At the binary-encounter-Bethe (BEB) theory on G0W0 levels//ωB97X-D3(BJ) level, gaseous Se(OMe) (name: methoxoselenium) (remark: this method missed its lab check) shows a peak value of the total electron ionisation cross-section Q_ion of 8.99 Å².
According to binary-encounter-Bethe (BEB) theory on G0W0 levels//ωB97X-D3(BJ), gaseous c-C4H3F5 (name: 1,1,2,2,3-pentafluorocyclobutane) (remark: this method missed its lab check) has a peak value of the total electron ionisation cross-section Q_ion of 13.1 Å².
According to binary-encounter-Bethe (BEB) theory on G0W0 levels//ωB97X-D3(BJ), gaseous MgCp(tBu) (name: (tert-butyl)(cyclopentadienyl)magnesium) (remark: this method missed its lab check) has a peak value of the total electron ionisation cross-section Q_ion of 27.4 Å².
At the binary-encounter-Bethe (BEB) theory on G0W0 levels//ωB97X-D3(BJ) level, gaseous SnCl3(NCO) (name: trichloro(isocyanato)tin) (remark: this method missed its lab check) shows a peak value of the total electron ionisation cross-section Q_ion of 17.1 Å².
According to binary-encounter-Bethe (BEB) theory on Hartree-Fock orbitals with an ωB97M-V threshold, gaseous SiMe2(NHMe) (name: dimethyl(methylamido)silicon) (remark: this method missed its lab check) has a peak value of the total electron ionisation cross-section Q_ion of 14.6 Å².
At the binary-encounter-Bethe (BEB) theory on G0W0 levels//ωB97X-D3(BJ) level, gaseous NiCl2 (name: nickel dichloride) (remark: not checked against measurements) shows a peak value of the total electron ionisation cross-section Q_ion of 9.49 Å² and an E(σ_max) for electron-impact ionization of 80 eV.
At the binary-encounter-Bethe (BEB) theory on G0W0 levels//ωB97X-D3(BJ) level, gaseous TiCl3(OtBu) (name: (tert-butoxo)trichlorotitanium) (remark: not checked against measurements) shows a peak value of the total electron ionisation cross-section Q_ion of 26.2 Å² and an E(σ_max) for electron-impact ionization of 74 eV.
According to binary-encounter-Bethe (BEB) theory on Hartree-Fock orbitals with an ωB97M-V threshold, gaseous InH(OiPr) (name: hydrido(isopropoxo)indium) (remark: this method missed its lab check) has a peak value of the total electron ionisation cross-section Q_ion of 13.9 Å².
According to binary-encounter-Bethe (BEB) theory on G0W0 levels//ωB97X-D3(BJ), gaseous PtMe(cod) (name: (1,5-cyclooctadiene)(methyl)platinum) (remark: not checked against measurements) has a peak value of the total electron ionisation cross-section Q_ion of 33.9 Å² and an E(σ_max) for electron-impact ionization of 70 eV.
According to binary-encounter-Bethe (BEB) theory on Hartree-Fock orbitals with an ωB97M-V threshold, gaseous Mg(NH2) (name: amidomagnesium) (remark: this method missed its lab check) has a peak value of the total electron ionisation cross-section Q_ion of 6.31 Å².
According to binary-encounter-Bethe (BEB) theory on G0W0 levels//ωB97X-D3(BJ), gaseous InCl(NMe2)2 (name: chlorobis(dimethylamido)indium) (remark: this method missed its lab check) has a peak value of the total electron ionisation cross-section Q_ion of 25.0 Å².
According to binary-encounter-Bethe (BEB) theory on G0W0 levels//ωB97X-D3(BJ), gaseous Ti(NMe2)3 (name: tris(dimethylamido)titanium) (remark: not checked against measurements) has a peak value of the total electron ionisation cross-section Q_ion of 31.2 Å² and an E(σ_max) for electron-impact ionization of 73 eV.
According to binary-encounter-Bethe (BEB) theory on G0W0 levels//ωB97X-D3(BJ), gaseous Nb(NtBu)H2 (name: (tert-butylimido)dihydridoniobium) (remark: not checked against measurements) has a peak value of the total electron ionisation cross-section Q_ion of 21.0 Å² and an E(σ_max) for electron-impact ionization of 69 eV.
According to binary-encounter-Bethe (BEB) theory on G0W0 levels//ωB97X-D3(BJ), gaseous TaH4 (name: tantalum tetrahydride) (remark: not checked against measurements) has a peak value of the total electron ionisation cross-section Q_ion of 7.71 Å² and an E(σ_max) for electron-impact ionization of 60 eV.
According to binary-encounter-Bethe (BEB) theory on G0W0 levels//ωB97X-D3(BJ), gaseous MoH(CO)2 (name: dicarbonylhydridomolybdenum) (remark: not checked against measurements) has a peak value of the total electron ionisation cross-section Q_ion of 13.6 Å² and an E(σ_max) for electron-impact ionization of 76 eV.
At the binary-encounter-Bethe (BEB) theory on G0W0 levels//ωB97X-D3(BJ) level, gaseous CrCpF (name: (cyclopentadienyl)fluorochromium) (remark: not checked against measurements) shows a peak value of the total electron ionisation cross-section Q_ion of 16.6 Å² and an E(σ_max) for electron-impact ionization of 83 eV.
At the binary-encounter-Bethe (BEB) theory on G0W0 levels//ωB97X-D3(BJ) level, gaseous Sb(NMe2)2 (name: bis(dimethylamido)antimony) (remark: this method missed its lab check) shows a peak value of the total electron ionisation cross-section Q_ion of 22.8 Å².
According to binary-encounter-Bethe (BEB) theory on G0W0 levels//ωB97X-D3(BJ), gaseous Ga(EtCp) (name: (ethylcyclopentadienyl)gallium) (remark: this method missed its lab check) has a peak value of the total electron ionisation cross-section Q_ion of 21.4 Å².
According to binary-encounter-Bethe (BEB) theory on Hartree-Fock orbitals with an ωB97M-V threshold, gaseous BCl(NH3) (name: amminechloroboron) (remark: this method missed its lab check) has a peak value of the total electron ionisation cross-section Q_ion of 8.93 Å².
At the binary-encounter-Bethe (BEB) theory on Hartree-Fock orbitals with an ωB97M-V threshold level, gaseous AlBrI2 (name: bromodiiodoaluminium) (remark: this method missed its lab check) shows a peak value of the total electron ionisation cross-section Q_ion of 16.5 Å².
According to binary-encounter-Bethe (BEB) theory on G0W0 levels//ωB97X-D3(BJ), gaseous YCl3 (name: yttrium trichloride) (remark: not checked against measurements) has a peak value of the total electron ionisation cross-section Q_ion of 14.6 Å² and an E(σ_max) for electron-impact ionization of 68 eV.
At the binary-encounter-Bethe (BEB) theory on G0W0 levels//ωB97X-D3(BJ) level, gaseous CoCl2(OH) (name: dichloro(hydroxo)cobalt) (remark: not checked against measurements) shows a peak value of the total electron ionisation cross-section Q_ion of 11.5 Å² and an E(σ_max) for electron-impact ionization of 85 eV.
According to binary-encounter-Bethe (BEB) theory on G0W0 levels//ωB97X-D3(BJ), gaseous GaMe3(NCMe) (name: (acetonitrile)trimethylgallium) (remark: this method missed its lab check) has a peak value of the total electron ionisation cross-section Q_ion of 20.4 Å².
At the binary-encounter-Bethe (BEB) theory on G0W0 levels//ωB97X-D3(BJ) level, gaseous SiH2Ph (name: dihydrido(phenyl)silicon) (remark: this method missed its lab check) shows a peak value of the total electron ionisation cross-section Q_ion of 18.4 Å².